Calculations on CsLi<sub>6</sub>BiO<sub>6</sub> (space group R-3m) with PBEsol yield a mean electron effective mass of 0.42 electron masses.
With PBEsol, we obtain for GeSi4C5 (space group I-4m2) (-1.2% uniaxial strain along [110]) a mean electron effective mass of 0.30 electron masses.
Calculations on Sc<sub>4</sub>InGaN<sub>6</sub> (space group C2/m) with PBE yield a mean electron effective mass of 0.50 electron masses.
Calculations on ScMg<sub>2</sub>TaO<sub>6</sub> (space group Fm-3m) with PBE yield a mean electron effective mass of 0.27 electron masses.
Calculations on Sc<sub>2</sub>InN<sub>3</sub> (space group P-3m1) (at 3 gigapascals) with revPBE yield a mean electron effective mass of 0.51 electron masses.
Calculations on beta-Zn<sub>2</sub>V<sub>2</sub>O<sub>7</sub> (space group C2/m) ((010)-plane biaxial strain: +1%) with AM05+U yield a mean electron effective mass of 1.35 electron masses.
With r2SCAN+rVV10, we obtain for Ga<sub>2</sub>SeS (space group P3m1) ((0001)-plane biaxial strain: -3%) (remark: doubtful) a mean electron effective mass of 0.48 electron masses.
Calculations on HfSiO4 (space group Fmmm) (+1.2% biaxial strain in the (100) plane) with PBEsol yield a mean electron effective mass of 0.82 electron masses.
With optB88-vdW, we obtain for HgTiCO (space group P3m1) a mean electron effective mass of 0.48 electron masses.
Calculations on SiGe (space group P2<sub>1</sub>/m) ((001)-plane biaxial strain: +2.4%) with PBE (remark: doubtful: the gap is so narrow that the bands may be inverted) yield a mean electron effective mass of 0.13 electron masses.
Calculations on InGaAl2O6 (space group Cm, monoclinic) ((100) biaxial strain, ε = +4.5%) with revPBE yield a mean electron effective mass of 0.29 electron masses.
Calculations on SnSiGe<sub>2</sub>O<sub>8</sub> (space group P2/m) (sheared by +3.38% between the [001] and [010] axes) with PBE yield a mean electron effective mass of 0.24 electron masses.
With PBEsol, we obtain for GeSiO<sub>4</sub> (space group F-43m) (keeping the SnSiO<sub>4</sub> lattice) a mean electron effective mass of 0.35 electron masses.
With r2SCAN, we obtain for SnSi2Ge3 (space group Imm2) a mean electron effective mass of 0.26 electron masses.
With SCAN, we obtain for HfZr<sub>2</sub>TiO<sub>8</sub> (space group Cm) a mean electron effective mass of 1.05 electron masses.
With PBE, we obtain for YGa<sub>2</sub>Al<sub>3</sub>N<sub>6</sub> (space group Cm) a mean electron effective mass of 0.26 electron masses.